{"compound": "CuGeF6", "space_group": "P-1, no. 2", "method": "WC", "remark": "doubtful: it includes the strain energy of another functional's geometry", "E_f [eV atom⁻¹]": -1.99}
{"compound": "Cu2SiSTeSe", "space_group": "P2_1, no. 4", "method": "DFT-r2SCAN", "remark": "without LO-TO splitting", "highest phonon wavenumber at q = 0 (without LO–TO splitting) [1/cm]": 427}
{"compound": "CdRhPdZn", "space_group": "F-43m, no. 216", "method": "DFT-HSE06", "E_f [eV atom⁻¹]": -0.50}
{"compound": "WCu4Al3", "space_group": "P4/mmm, no. 123", "method": "DFT-PBEsol", "theoretical energy band gap [eV]": 0.00}